GGA-PBE run on monoclinic Ir2Pt2GeSi3 (space group No. 6), with the lattice vectors of Pt2Ni2GeSi3 finished: DOS near E_F (about ±0.2 eV) = 0.132 states/eV per atom
GGA-PBE run on cubic Mo (space group No. 229) finished: DOS near E_F (about ±0.2 eV) = 0.623 states/eV per atom, ⟨v_F⟩ = 8.035 10⁵ m/s
DFT-LDA run on Sn2SSe3 (space group P3m1) finished: DOS near E_F (about ±0.2 eV) = 0.426 states/eV per atom
RPBE run on hexagonal WC (space group P-6m2) finished: DOS near E_F (about ±0.2 eV) = 0.142 states/eV per atom
revTPSS run on monoclinic Ag3Ni3Mo2 (space group No. 6), strained +4.5% in shear between [010] and [100] finished: DOS near E_F (about ±0.2 eV) = 0.829 states/eV per atom
r²SCAN run on rhombohedral TiLiO2 (space group No. 166), with the lattice vectors of LiAlO2 finished: DOS near E_F (about ±0.2 eV) = 0.340 states/eV per atom, ⟨v_F⟩ = 4.420 10⁵ m/s
LDA (VWN) run on Ni (space group Im-3m) finished: DOS near E_F (about ±0.2 eV) = 1.863 states/eV per atom, ⟨v_F⟩ = 2.554 10⁵ m/s, electron spin polarization in an energy window around E_F = -45.07 %, largest on-site spin moment = 0.458 μB [lab value: Ni (fcc, Fm-3m): ordered moment = 0.6 μB (for Ni, 0 K, neutron diffraction)]
GGA-PBE run on hexagonal WReTe4 (space group No. 187) finished: DOS near E_F (about ±0.2 eV) = 0.566 states/eV per atom